DFT results

When HfZrAg [Immm] is calculated with PBEsol, the E_f is -0.1 eV/atom.
When GaAlPAs [Pmm2] (at a pressure of 6 GPa) is calculated with PBEsol (remark: doubtful), the static relative permittivity is 12.